Computed values

At the r2SCAN level, the (11-20) surface of Ba2PrSbO6 [R-3] shows a surface energy of 1.10 J m⁻².
According to r2SCAN, the (101̄1) facet of rhombohedral Mg₁₃Ir₃ intermetallic [R3̄c] has a surface energy of 1.06 J m⁻².
According to r2SCAN, the (100) facet of tetragonal NiCu₂Zn intermetallic [P4/mmm] (ISPIN = 1) has a surface energy of 1.92 J m⁻².
At the r2SCAN level, the (100) facet of B20-type manganese monogermanide shows a surface energy of 1.01 J m⁻².